DFT results

[r²SCAN on HSE06 geometries] monoclinic HfO2, (In(Hf) + Ta(Hf)) complex, charge -1, spin 1/2, about C1 symmetry, nucleus: O with 1 Hf at 2.01 Å, 1 Ta at 2.01 Å and 1 In at 2.24 Å, 2.01 Å from the atom with the most spin: net unpaired spin inside the atomic Voronoi polyhedron = 0.031 electrons